Simulation summary

orthorhombic TiPd martensite(1 1 0) slab, film thickness 9.6 Å; r²SCAN (remark: doubtful: it includes the strain energy of another functional's geometry); specific surface energy 1.90 J/m2
LaScBiAlO6 [R3]; SevenNet-0 (machine-learned potential) (remark: doubtful: the cell and its end members may not have kept one structure); formation energy referenced to the R3 phases of Sc2BiAlO6 and La2BiAlO6 48.61 meV/atom
HfTiO4 (hafnium titanium oxide) [#113], (1 0 0)-oriented surface, film thickness 7.1 Å; AM05; electron affinity χ 4.79 eV
Ta2VC3 (tantalum vanadium carbide) [#71], (0 1 0)-oriented surface, film thickness 10.9 Å; PBEsol; mean density of states in a window of roughly ±0.2 eV centred on EF 0.447 states/eV per atom